{"compound": "CF₃CO on O-precovered Ir(111) (5.8 O/nm²)", "system": "1.03 nm² surface supercell", "method": "r2SCAN+rVV10//rev-vdW-DF2", "remark": "the same calculation in rev-vdW-DF2 missed its lab check on clean surfaces", "reaction energy of formation from gaseous H₂O, CH₄, HF and H₂ [eV]": 3.98, "adsorption energy difference from the bare surface (positive if weaker) [eV]": 0.27}
{"compound": "AlH(acac) adsorbed on Pt(111)", "system": "acac: acetylacetonate", "method": "RPBE//rev-vdW-DF2", "remark": "the same calculation in rev-vdW-DF2 missed its lab check; a pose with a barely broken bond is lower; some starts fell apart, so it may be short-lived", "E_form using solid Al and CH₄, H₂O and H₂ gases as references [eV]": 4.34}
{"compound": "interstitial fluorine in low-density amorphous InGaZnO₄ (5.53 g/cm³)", "system": "site where the defect resides as a fluoride anion in charge state -1, F coordinated by Ga (2.03 Å), Zn (2.27 Å) and In (2.58 Å), Fermi level at the conduction band minimum, relative to ½F₂", "method": "hybrid DFT (HSE06)", "remark": "a learned potential made the glass; not checked against measurements; one site in one model; includes a lasting rearrangement of the glass", "E_f (q = -1) [eV]": -2.99}
{"compound": "chlorine interstitial (Cl_i) in amorphous In-Zn oxide with In:Zn = 2:1", "system": "relative to ½Cl₂ with EF at the conduction band minimum, for a site whose q = -1 configuration is chloride, Cl bridging Zn at 2.23 Å and In at 2.79 Å", "method": "DFT (r2SCAN)", "remark": "a learned potential made the glass; not checked against measurements; one site in one model", "E_f (q = -1) [eV]": -0.52}
{"compound": "atomic O adsorbed on Mo(321) precovered with 9.0 CO per nm²", "system": "1.11 nm² cell", "method": "r2SCAN+rVV10//rev-vdW-DF2", "remark": "the same calculation in rev-vdW-DF2 missed its lab check on clean surfaces; the layer rearranges into a higher form than its reference, and a lower one may exist; the layer has a lower arrangement that the search missed; the search may have missed a lower arrangement of the layer", "formation energy relative to H₂O(g) and H₂(g) [eV]": -1.35}
{"compound": "N on O's site in amorphous In-Ga-Zn oxide (In:Ga:Zn = 3:1:2)", "system": "at an O site originally bonded to Zn at 1.93 Å, In at 2.17 Å, Zn at 2.22 Å, In at 2.26 Å, Fermi level at the conduction band minimum, against ½N2 and ½O2", "method": "DFT (r2SCAN)", "remark": "a learned potential made the glass; not checked against measurements, and a related check on crystals missed; one site in one model; includes a lasting rearrangement of the glass", "E_f (q = +1) [eV]": 5.07}
{"compound": "interstitial H near the a-La₂O₃/a-SiO₂ interface", "system": "3.0 Å deep in amorphous La₂O₃ measured from interface 2, +1 state with 1 La and 1 O neighbours, -1 state with 3 La neighbours, EF = E_VBM of a-La₂O₃, relative to free H₂ molecules", "method": "hybrid DFT (HSE06)", "remark": "one site in one model; its depth differs with its charge; not checked against measurements", "E_f (q = +1) [eV]": -3.41, "E_f (q = -1) [eV]": 2.97}
{"compound": "interstitial H near the interface of SiO2 on 4H-SiC(1-100)", "system": "1.7 Å into the amorphous SiO2 from interface 1, bonded to 1 O at charge +1, bonded to 1 O at charge -1, Fermi level at the VBM of 4H-SiC, against H2 molecules", "method": "hybrid DFT (HSE06)", "remark": "one site in one model; its rebonding leaves an atom further out short of a bond; involves a charge that breaks a bond of the interface's own; the H stays a proton, with its electrons on the stack's own atoms; not checked against measurements", "E_f (q = 0) [eV]": 0.10, "E_f (q = -1) [eV]": 2.06}